DFT results

According to optB88-vdW//rev-vdW-DF2, the reaction Ru(Me-amd)2(CO)* → Ru(Me-amd)(CO)* + Me-amd* on Ru(0001) (Me-amd: N,N'-dimethylacetamidinate) (remark: this method puts whole depositions too far uphill) has a reaction energy (each species adsorbed separately) of -0.38 eV.
According to r²SCAN+rVV10, the reaction [C4H9O3P]H* + Hf(NMe2)4 → [C4H9O3P]Hf(NMe2)3* + HNMe2 (Hf(NMe2)4 = tetrakis(dimethylamido)hafnium) at a full inhibitor layer of butylphosphonic acid (bound by BuPO3H2 → PC4H10O3* + H*; 3.8 per nm²), less one molecule per cell, on bare (001) face of TiSi2 in the C54 structure (Strukturbericht notation) (1.57 nm² cell) (remark: not checked against measurements; a chelated product may be lower; the slab has a lower form) has a reaction energy (from the separated reactants to the adsorbed products) of -2.12 eV and a reaction energy (from the separated reactants to the separated products) of -1.98 eV.